Computed values

When hexagonal Ti6CuTe2 (P-62m, no. 189) (lattice fixed to that of Zr6CuTe2) is calculated with r2SCAN meta-GGA, the average nearest-neighbor distance ⟨d_NN⟩ is 2.788 Å and the Ti-site bond distance averaged over the first neighbor shell is 3.132 Å. We ran PBEsol+DMFT on rhombohedral ZnMn2CrO6 (R3, no. 146) ((0001) biaxial strain, ε_∥ = +1.5%, ε_⊥ = 0) and found that its highest long-lived on-site d-electron moment in the paramagnetic (PM) phase is 3.786 μB and its largest unscreened (instantaneous) d-shell local moment is 3.888 μB. When Cu3Au-type TiPt3 is calculated with HSE06 hybrid DFT (remark: doubtful), the N(E) within ~0.2 eV of E_F is 0.215 states/eV per atom. When hexagonal LaCuPb (P63mc, no. 186) (under biaxial strain of +0.75% in the (10-10) plane) is calculated with r2SCAN meta-GGA, the unit-cell parameter c is 8.049 Å, the crystal density is 8.826 g cm⁻³, the average nearest-neighbor distance ⟨d_NN⟩ is 2.885 Å, the minimum first-shell coordination distance d_min of Cu is 2.762 Å, the longest Cu–X distance (X = first-shell neighbor) is 3.453 Å and the out-of-plane strain ε_⊥ for the (10-10) orientation is -0.558 %. We ran MS-B86bl on tetragonal MnAl (P4/mmm, no. 123) (moments aligned in the same direction) and found that its N(E) within ~0.4 eV of E_F is 0.524 states/eV per atom, its spin polarization near the Fermi level is -43.63 % and its maximum local spin moment is 2.585 μB. In experiments on MnAl (τ, P4/mmm), the ordered moment is 1.94 μB (for Mn). We ran r2SCAN meta-GGA on rhombohedral In6BAs7 (R3m, no. 160) and found that its E_form is -0.2 eV atom⁻¹. We ran GGA-PBEsol on rhombohedral ordered Ba0.5Sr0.5TlI3 (R3, no. 146) (+3% strain applied along the [0001] axis) and found that its directional harmonic mean hole mass ⟨1/m_h*⟩⁻¹ is 0.807 m0, its 50th-percentile optical transition energy is 5.528 eV, its strain energy per atom is 0.668 meV atom⁻¹ and its stress along the uniaxial loading direction (positive for tension) is 0.167 GPa. We ran r2SCAN meta-GGA on tetragonal ScPt5In2 (I4/mmm, no. 139) (under biaxial strain of -0.75% in the (001) plane) and found that its mean atomic volume is 17 Å³ per atom. When cubic CrAu3 (Pm-3m, no. 221) (under biaxial strain of +2% in the (001) plane) is calculated with GGA-PBEsol, the mean atomic volume is 17 Å³ per atom. We ran r2SCAN meta-GGA on Si3Nb4N7 (R-3m) (at 6 GPa) and found that its mean atomic volume is 10 Å³ per atom. We ran r2SCAN meta-GGA on cubic Ra2LaOsO6 (Fm-3m, no. 225) ((001) biaxial strain, ε_∥ = +3%, ε_⊥ = 0) and found that its average nearest-neighbor distance ⟨d_NN⟩ is 2.263 Å, its minimum first-shell coordination distance d_min of Os is 1.988 Å and its longest Os–X distance (X = first-shell neighbor) is 2.017 Å. When orthorhombic ZrGeSiN4 (Imma, no. 74) is calculated with DFT-LDA, the computed VBM–CBM gap is 0.3 eV. When tetragonal Ca3Fe2O5Br2 (I4/mmm, no. 139) is calculated with PBEsol+DMFT, the highest long-lived on-site d-electron moment in the paramagnetic (PM) phase is 4.600 μB and the largest unscreened (instantaneous) d-shell local moment is 4.636 μB. When C6H22Cl4N2Sn (P-1) is calculated with DSH, the computed VBM–CBM gap is 7.7 eV. We ran LAK on CaLaIr3Rh (R-3m) and found that its N(E) within ~0.4 eV of E_F is 0.737 states/eV per atom. When tetragonal TaAlN (P4/nmm, no. 129) is calculated with r2SCAN meta-GGA, the bulk modulus is 158 GPa. When tetragonal Fe2Pt5Ni2Si (P4/mmm, no. 123) is calculated with PBEsol+SOC (remark: doubtful), the N(E) within ~0.2 eV of E_F is 1.062 states/eV per atom, the maximum local spin moment is 2.834 μB and the largest magnitude of the atomic orbital moment μ_L is 0.077 μB. We ran GGA-PBEsol on orthorhombic Pd4NiCuSn2 (Pmmm, no. 47) (shear strain of +3% between the [010] and [001] directions) (remark: without LO-TO splitting) and found that its highest-frequency Γ mode without LO–TO splitting is 226 cm⁻¹. When orthorhombic YGeSi (Cmcm, no. 63) is calculated with GGA-PBEsol (remark: without LO-TO splitting), the highest-frequency Γ mode without LO–TO splitting is 423 cm⁻¹. We ran TASK on rhombohedral CBrAs (R3m, no. 160) and found that its CBM effective mass is 2.64 m0. When monoclinic TiVPd4 (C2/m, no. 12) is calculated with r2SCAN meta-GGA (remark: without LO-TO splitting), the highest-frequency Γ mode without LO–TO splitting is 263 cm⁻¹. When Ba4TiRuO8 (Cmmm) (-1.5% uniaxial strain along [010]) is calculated with v2-sregTM, the maximum local spin moment is 1.342 μB. We ran WC on tetragonal PbSnTe2 (P4/mmm, no. 123) (remark: doubtful: the gap is so narrow that the bands may be crossed or inverted) and found that its computed smallest direct gap is 0.034 eV. We ran r2SCAN meta-GGA on Sc2PtCu2 (I4/mmm) (-0.8% uniaxial strain along [110]) and found that its unit-cell edge length a is 3.310 Å, its unit-cell parameter c is 14.56 Å, its crystal density is 8.581 g cm⁻³, its average nearest-neighbor distance ⟨d_NN⟩ is 2.672 Å, its minimum first-shell coordination distance d_min of Pt is 2.810 Å and its longest Pt–X distance (X = first-shell neighbor) is 3.310 Å.